Computed values

Task: estimate the PBE0 result for P incorporated on the C sublattice (next to 1 Si and 3 Ti) in TiSiC2 in P6_3mc (1 of 16 replaced) (remark: doubtful).
Answer: total magnetic moment per cell 0.500 μB and max. atomic spin moment ms 0.051 μB

Task: estimate the GGA-PBE result for neutral H at an interstitial site in BiAsO4 (bismuth arsenate) in P2_1/c (calculated in a cell of 24 atoms).
Answer: total magnetic moment per cell 1 μB and max. atomic spin moment ms 0.224 μB

Task: estimate the GGA-PBE result for the (11-20) surface of ScZnInO4 in R3m (3.4 Å film) (remark: doubtful: it includes the strain energy of another functional's geometry).
Answer: surface energy 0.97 J m-2

Task: estimate the DFT-LDA result for a (100)-oriented CaBeZnGe2 surface in P4/nmm (film thickness 4.0 Å).
Answer: surface energy 1.07 J m-2

Task: estimate the revPBE result for WAl5 in P6322.
Answer: density of states within about 0.4 eV of the Fermi energy 0.186 states/eV per atom

Q: What does GGA-PBE give for a (11-20)-oriented HfSiC2 surface in P3m1 (film thickness 8.3 Å)?
A: The surface energy is 1.46 J m-2.

Task: estimate the rev-vdW-DF2 result for a two-dimensional structure of ordered GeSe0.5Te0.5 in P2_1/m (1-layer).
Answer: energy of cleavage 0.49 J m-2

Q: What does PBE+D3 give for a (010)-oriented monoclinic dicopper tin trisulfide surface (film thickness 11.4 Å) (remark: doubtful: it includes the strain energy of another functional's geometry)?
A: The surface energy is 0.71 J m-2.